Computed values

## a 6-atom Rh cluster on bare α-Al2O3(0001), unreacted with the surface
r2SCAN+rVV10 results
remark: this method missed its lab check; the flat form isn't level
energy of the heaped or upright form less the flat-lying form: 0.35 eV

## 5-atom palladium cluster on the (0001) surface of ruthenium, unreacted with the surface
PBEsol results
remark: the same calculation in r2SCAN+rVV10 missed its lab check
energy of the heaped or upright form less the flat-lying form: 1.44 eV